Simulation summary

Calculations on the (001) face of FeCoP in #62 with r²SCAN yield a surface energy σ of 1.98 J/m2.
With r²SCAN, we obtain for the (001) face of Ag$_2$B$_2$SeS$_3$ in #5 a surface energy σ of 0.30 J/m2.
With r²SCAN, we obtain for the (100) surface of orthorhombic LaYO3 in Pnma a surface energy σ of 1.11 J/m2.
With r²SCAN, we obtain for the (510) face of Zr$_3$P in #86 a surface energy σ of 1.91 J/m2.
With GGA-PBEsol, we obtain for the (11-26) face of Y$_2$Ni$_3$Ir in #166 (no spin) a surface energy σ of 1.93 J/m2.
Calculations on the (010) face of Hf$_8$C$_4$N$_3$ in #12 with r²SCAN yield a surface energy σ of 1.87 J/m2.
Calculations on the (130) face of Sc$_2$ZnN in #63 with r²SCAN yield a surface energy σ of 1.47 J/m2.
With r²SCAN, we obtain for the (121) face of perovskite GdScO$_3$ a surface energy σ of 1.34 J/m2.
With r²SCAN, we obtain for the (100) surface of Zn3BeTe4 in P-43m a surface energy σ of 0.50 J/m2.
With r²SCAN, we obtain for the (100) surface of FeNi7 in Fm-3m a surface energy σ of 2.57 J/m2.
With r²SCAN+rVV10, we obtain for the (11-23) face of KAuTe in #194 a surface energy σ of 0.38 J/m2.
With r²SCAN, we obtain for the (100) face of Na$_6$CaBr$_8$ in #225 a surface energy σ of 0.18 J/m2.
With r²SCAN, we obtain for the (21-31) face of Sm$_6$SbO$_{12}$ in #148 a surface energy σ of 0.91 J/m2.
Calculations on the (211) surface of HfAu in P4/mmm with r²SCAN yield a surface energy σ of 1.63 J/m2.
With r²SCAN+rVV10, we obtain for the (021) surface of Cu2CdSnTe3Se in Cm (remark: may be polar) a surface energy σ of 0.48 J/m2.
Calculations on the (001) face of BaLaMgRuO$_6$ in #82 with r²SCAN (remark: may be polar) yield a surface energy σ of 1.32 J/m2.